| crystal | space group | case | functional | remark | result |
|---|---|---|---|---|---|
| MgHfTiO5 | Cmc21 | - | TASK | - | median of the optical transition energies 9.065 eV |
| W2TiMoTe8 | P1 | - | hybrid DFT (HSE06) | - | DOS within ~0.4 eV of EF 0.310 states/eV per atom |
| monoclinic RhTeBr | P2₁/m, monoclinic | two-dimensional (2D) nanosheet, 1 layer | r2SCAN+D3(BJ) | - | calculated bandgap 0.67 eV |
| monoclinic MgCd₂S₃ | Cm, monoclinic | neutral Cd vacancy (site 2 of 4), 36-atom cell | SOGGA | doubtful: the moment doesn't fit the electron count, so bands are partly filled on this k-mesh | calculated max. energy gap near EF 1.726 eV; calculated energy separation between the highest filled and lowest empty states 0.000 eV |